{"formula": "Gd2Pd2In(100) surface", "sg": "P4/mbm", "case": "film 3.8 angstroms in thickness", "xc": "PBEsol+SOC", "work function [eV]": 2.96}
{"formula": "MgYPdAu", "sg": "F-43m", "case": "(110) surface, 4.8 Å film", "xc": "HSE06 hybrid DFT", "work function [eV]": 3.11}
{"formula": "CaScCu2Ge2", "sg": "P-3m1", "case": "(11-20) surface, 8.4 Å film", "xc": "HSE06 hybrid DFT", "work function [eV]": 3.98}
{"formula": "NiNb2S6", "sg": "C2/m", "case": "atomically thin sheet, 2L", "xc": "DFT-LDA", "work function [eV]": 5.75}